{"formula": "cubic Laves phase NaPt2", "case": "(100) surface plane", "xc": "DFT (r2SCAN)", "surface energy per unit area [J/m^2]": 1.41}
{"formula": "Y3Ni2Si2", "sg": "Pbcm, No. 57", "case": "(100) surface plane", "xc": "DFT (r2SCAN)", "surface energy per unit area [J/m^2]": 1.35}